We ran DFT (r2SCAN) on the asymmetric 21.8° grain boundary (1 -5 3)/(1 -17 5) (Σ21) in fcc Rh and found that its interface excess volume per area is 0.23 Å and its closest Rh-Rh approach is 2.41 Å.

When the a fault with a vector of about [0.45 -0.41 0.5], which began as the Al-rich antiphase boundary on (2 1 0) with displacement vector 1/2[1 -1 1] in CsCl-type RuAl is calculated with DFT (r2SCAN) (remark: it slid to another displacement vector as it relaxed), the excess volume per area (against the perfect crystal with as many atoms) is 0.09 Å, the closest Al-Al approach is 2.70 Å, the nearest-neighbor Al-Ru distance (shortest) is 2.50 Å and the closest Ru-Ru approach is 2.61 Å.

We ran DFT (r2SCAN) on the asymmetric 48.2° grain boundary (5 -7 1)/(-1 -1 1) (Σ15) in bcc Mo and found that its interface excess volume per area is 0.23 Å and its closest Mo-Mo approach is 2.41 Å.

We ran DFT (r2SCAN) on the (-1 5 -4)/(-1 2 -1) asymmetric tilt grain boundary with a 19.1° misorientation about [111] in fcc Cu (remark: a lower structure may exist; may depend on the cell's size) and found that its interface excess volume per area is 0.26 Å and its closest Cu-Cu approach is 2.26 Å.

When the asymmetric 21.8° grain boundary (1 -5 3)/(1 -17 5) (Σ21) in fcc Ir is calculated with DFT (r2SCAN), the interface excess volume per area is 0.31 Å and the closest Ir-Ir approach is 2.41 Å.

We ran DFT (r2SCAN) on the non-symmetric 88° grain boundary on (-3 -4 1)_1/(1 2 -1)_2 in TiSi of the FeB type and found that its interface excess volume per area is 0.14 Å, its closest Si-Si approach is 2.25 Å, its nearest-neighbor Si-Ti distance (shortest) is 2.40 Å and its closest Ti-Ti approach is 2.80 Å.

When the asymmetric 52.2° grain boundary (5 -11 3)/(-5 -9 7) (Σ31) in fluorite CoSi2 is calculated with DFT (r2SCAN) (remark: may depend on the cell's size), the interface excess volume per area is 0.16 Å, the closest Si-Si approach is 2.40 Å, the nearest-neighbor Si-Co distance (shortest) is 2.16 Å and the closest Co-Co approach is 2.47 Å.

We ran DFT (r2SCAN) on the asymmetric 54.0° grain boundary (-2 -11 8)/(-4 -1 2) (Σ63) in CsCl-type NiAl (remark: may depend on the cell's size) and found that its interface excess volume per area is 0.31 Å, its closest Al-Al approach is 2.51 Å, its nearest-neighbor Al-Ni distance (shortest) is 2.27 Å and its closest Ni-Ni approach is 2.40 Å.

When the asymmetric 40° grain boundary (8 -5 2)/(1 -3 1) in L10 TiAl is calculated with DFT (r2SCAN) (remark: without spin, though a magnetic state lies lower; its electronic or magnetic state is unsure), the interface excess volume per area is 0.32 Å, the closest Al-Al approach is 2.50 Å, the nearest-neighbor Al-Ti distance (shortest) is 2.62 Å and the closest Ti-Ti approach is 2.66 Å.

When the asymmetric 21.8° grain boundary (1 -5 3)/(1 -17 5) (Σ21) in L12 Al3Sc is calculated with DFT (r2SCAN), the interface excess volume per area is 0.36 Å, the closest Al-Al approach is 2.49 Å, the nearest-neighbor Al-Sc distance (shortest) is 2.70 Å and the closest Sc-Sc approach is 3.11 Å.

We ran DFT (r2SCAN) on the asymmetric 39° grain boundary (2 -1 2)/(3 -7 14) in C11b MoSi2 (remark: a lower structure may exist) and found that its interface excess volume per area is 0.42 Å, its closest Si-Si approach is 2.27 Å, its nearest-neighbor Si-Mo distance (shortest) is 2.40 Å and its closest Mo-Mo approach is 2.70 Å.

We ran DFT (r2SCAN) on the (9 2 -1)/(-4 3 -19) asymmetric GB (θ = 88°) of WSi2 (C11b) and found that its interface excess volume per area is 0.34 Å, its closest Si-Si approach is 2.30 Å, its nearest-neighbor Si-W distance (shortest) is 2.29 Å and its closest W-W approach is 2.91 Å.